Computed values

r2SCAN+rVV10 run on monoclinic ErI3 [C2/m] finished: hole mass (at 17° from the normal to the ab plane) = 0.67 m_e, hole mass (at 17° from a) = 1.7 m_e, hole mass (along b) = 3.6 m_e
r2SCAN+rVV10 run on monoclinic C11H14Cl2O [P21] finished: hole mass (at 4° from [101]) = 5.6 m_e, hole mass (along b) = 28 m_e
r2SCAN run on monoclinic Tm2Te4O11 [C2/c] finished: hole mass (at 3° from c) = 1.1 m_e, hole mass (along b) = 6.8 m_e, hole mass (at 3° from the normal to the bc plane) = 7.0 m_e
r2SCAN run on monoclinic AgSb2O6 [C2/m] finished: hole mass (at 29° from c) = 0.78 m_e, hole mass (along b) = 1.0 m_e
r2SCAN run on monoclinic Ca5N2Se2 [C2/m] finished: hole mass (at 11° from the normal to the bc plane) = 0.47 m_e, hole mass (along b) = 1.9 m_e, hole mass (at 11° from c) = 2.5 m_e
r2SCAN run on monoclinic SrTe3O8 [C2/c] finished: hole mass (at 10° from a) = 0.76 m_e, hole mass (along b) = 3.4 m_e, hole mass (at 10° from the normal to the ab plane) = 3.8 m_e
r2SCAN run on tetragonal CuTb2LiO2Se2 [P-4m2] finished: hole mass (in the ab plane) = 0.73 m_e, hole mass (along c) = 4.1 m_e
r2SCAN+rVV10 run on tetragonal Nd5LiSe8 [I-4] finished: hole mass (in the ab plane) = 0.66 m_e, hole mass (along c) = 3.2 m_e
r2SCAN+rVV10 run on Pb3SnBr6Cl2 [C2/m] finished: hole mass (along b) = 0.91 m_e, hole mass (at 31° from [101]) = 0.99 m_e, hole mass (at 12° from [10−1]) = 2.2 m_e
r2SCAN run on monoclinic CaP2O6 [C2/c] finished: hole mass (along c) = 1.6 m_e, hole mass (along b) = 3.1 m_e
r2SCAN run on monoclinic SnTlF7 [P21/c] finished: hole mass (at 12° from c) = 41 m_e, hole mass (along b) = 44 m_e
r2SCAN+rVV10 run on C18H10Cl2N2 [P21/c] finished: hole mass (normal to the ab plane) = 5.8 m_e, hole mass (along b) = 7.0 m_e, hole mass (along a) = 11 m_e
r2SCAN+rVV10 run on C15H17AuBrN5 [P-1] finished: hole mass (at 19° from [111]) = 1.5 m_e, hole mass (at 8° from [01−1]) = 6.8 m_e, hole mass (at 6° from a) = 11 m_e
r2SCAN+U run on In2AlMoO6 [R3] finished: hole mass (in the ab plane) = 4.2 m_e, hole mass (along c) = 4.8 m_e
r2SCAN run on NaCa3OsO6 [R-3c] finished: hole mass (in the ab plane) = 5.6 m_e, hole mass (along c) = 8.3 m_e
r2SCAN+U+rVV10 run on monoclinic InMn2KCl8 [C2/m] finished: hole mass (at 18° from the normal to the ab plane) = 4.7 m_e, hole mass (along b) = 9.1 m_e, hole mass (at 18° from a) = 19 m_e